- Cr3CsO8 (Pnma, no. 62): r²SCAN+U electron effective mass for density of states calculations 7.5 mₑ, NC (300 K) 5.1e+20 cm⁻³, splitting between the lowest CB and the next like-spin CB 0.00 eV, hole mass 29 mₑ, effective hole mass for density of states calculations 17 mₑ, effective DOS Nv (T = 300 K) 1.8e+21 cm⁻³
- HfBa2Se3S (Immm, no. 71): r²SCAN+rVV10 electron effective mass for density of states calculations 0.87 mₑ, NC (300 K) 2e+19 cm⁻³, gap to the next-higher conduction band 0.77 eV, hole mass 0.87 mₑ, effective hole mass for density of states calculations 2.3 mₑ, effective DOS Nv (T = 300 K) 8.5e+19 cm⁻³
- Li3RhH4 (Cmcm): r²SCAN electron effective mass for density of states calculations 0.72 mₑ, NC (300 K) 1.5e+19 cm⁻³, gap to the next-higher conduction band 0.32 eV, hole mass 0.45 mₑ, effective hole mass for density of states calculations 5.2 mₑ, effective DOS Nv (T = 300 K) 2.9e+20 cm⁻³
- K3GeSe3 (C2/m, no. 12): r²SCAN+rVV10 electron effective mass for density of states calculations 1.0 mₑ, NC (300 K) 2.6e+19 cm⁻³, gap to the next-higher conduction band 0.93 eV, hole mass 1.3 mₑ, effective hole mass for density of states calculations 2.7 mₑ, effective DOS Nv (T = 300 K) 1.1e+20 cm⁻³
- C7H5Br2NS (P21/c, no. 14): r²SCAN+rVV10 electron effective mass for density of states calculations 4.0 mₑ, NC (300 K) 2e+20 cm⁻³, gap to the next-higher conduction band 0.00 eV, hole mass 7.2 mₑ, effective hole mass for density of states calculations 9.8 mₑ, effective DOS Nv (T = 300 K) 7.7e+20 cm⁻³
- Ba2Ca(BO3)2 (C2/m): r²SCAN electron effective mass for density of states calculations 0.87 mₑ, NC (300 K) 2e+19 cm⁻³, gap to the next-higher conduction band 0.74 eV, hole mass 3.4 mₑ, effective hole mass for density of states calculations 5.0 mₑ, effective DOS Nv (T = 300 K) 2.8e+20 cm⁻³
- Tl2UOF5 (I4mm): r²SCAN+rVV10 electron effective mass for density of states calculations 38 mₑ, NC (300 K) 5.8e+21 cm⁻³, splitting between the lowest CB and the next like-spin CB 0.02 eV, hole mass 42 mₑ, effective hole mass for density of states calculations 15 mₑ, effective DOS Nv (T = 300 K) 1.4e+21 cm⁻³
- YBa2F7 (C2/c, no. 15): r²SCAN electron effective mass for density of states calculations 0.79 mₑ, NC (300 K) 1.8e+19 cm⁻³, gap to the next-higher conduction band 0.38 eV, hole mass 8.8 mₑ, effective hole mass for density of states calculations 14 mₑ, effective DOS Nv (T = 300 K) 1.3e+21 cm⁻³